Simulation summary

glassy HfO₂, one Ne atom, at the bottleneck of one simulation cell, within a ring of 4 Hf and 4 O, centered 1.47 Å from the nearest atom of the unperturbed glass, shortest contact Ne···O 2.12 Å
functional: PBE0-D3(BJ) on r2SCAN+rVV10 geometries
remark: not checked against measurements; a learned potential made the glass; bonds of the glass change
barrier to permeation (highest point of the easiest path through the glass, relative to the free gas): 3.13 eV
barrier to diffusion (highest point of the easiest path through the glass, relative to the lowest site): 2.93 eV

organosilica glass (SiCOH) with Si:CH3 = 3:2 (model composition Si₂₇C₁₈O₄₅H₅₄), one CO2 molecule, at the bottleneck of one simulation cell, centered 2.02 Å from the nearest atom of the unperturbed glass, shortest guest–host contact O···H 2.14 Å
functional: PBE0-D3(BJ) on r2SCAN+rVV10 geometries
remark: not checked against measurements; the glass is a bond-switching model
barrier to permeation (highest point of the easiest path through the glass, relative to the free gas): 0.36 eV
barrier to diffusion (highest point of the easiest path through the glass, relative to the lowest site): 0.62 eV

SiO₂ (amorphous, low density), one Cl2 molecule
functional: r2SCAN on r2SCAN+rVV10 geometries
remark: not checked against measurements; the glass is a bond-switching model
barrier to permeation (highest point of the easiest path through the glass, relative to the free gas, median over 5 cells): 0.26 eV
barrier to diffusion (highest point of the easiest path through the glass, relative to the lowest site, median over 5 cells): 0.46 eV